Formula	System	Theory	Remark	Result
RuAl(110)/TiN(111)/RuAl(110) sandwich with CsCl-type RuAl and 7 atomic planes of Ti-terminated rock-salt TiN	layers given from bottom to top, coincidence supercell of 6:10:6 surface cells, strain ≤ 1.6%, close-packed directions rotated by 19° then 19° from one crystal to the next	DFT-r2SCAN	an idealized interface	TiN/RuAl interfacial spacing (RuAl on top) 2.31 Å; shortest N–Al interatomic distance at the upper RuAl/TiN interface 3.62 Å; shortest N–Ru interatomic distance at the upper RuAl/TiN interface 3.41 Å; shortest Ti–Al interatomic distance at the upper RuAl/TiN interface 2.63 Å; shortest Ti–Ru interatomic distance at the upper RuAl/TiN interface 2.33 Å
single Mo adatom on Cu(110) with both in-plane lattice constants reduced by 1.5%	-	DFT-PBEsol	the same calculation in r2SCAN+rVV10 missed its lab check on metal adatoms; the adatom is metastable, as it's lower once it enters or rearranges the surface; functionals disagree on its spin	adsorption energy relative to the free atom (negative = bound) -3.663 eV
formation of Co(CO)₃* and CO* from Co(CO)₄* on the Si-terminated (111) face of CoSi₂ precoated with silicon at 16.1 at./nm²	slab area 1.12 × 10⁻¹⁴ cm² per cell	harmonic transition-state theory on optB88-vdW//rev-vdW-DF2	the same calculation in rev-vdW-DF2 missed its lab check on clean surfaces' barriers; the barrier may be too high, as the path starts above the reactants' lowest state	lg(k_fwd/s⁻¹) at 200 °C 5.1; lg(k_fwd/s⁻¹) at 300 °C 6.5; lg(k_fwd/s⁻¹) at 400 °C 7.5; log10 of the backward rate constant in site⁻¹ s⁻¹ at 300 °C and unit coverages 13.1; common logarithm of the reaction probability per molecule striking the surface from the gas at 300 °C 0.0
otherwise clean Si(001)-2×1, with its top three layers of Ge	reaction H* + H* → H2(g) (recombinative desorption) at neighbouring atoms of two dimers in one row (Ge-H and Ge-H), 2.36 nm² cell	rev-vdW-DF2//r2SCAN+rVV10	not checked against measurements; a state with two lone dangling bonds may have a lower, spin-polarized form; includes a rearrangement after desorption	ΔE_des of the gaseous product -0.17 eV